LDA (VWN) predicts that titanium (Im-3m) has a density of states within about 0.2 eV of the Fermi level of 2.291 states/eV per atom and a mean Fermi velocity of 2.992 10⁵ m/s.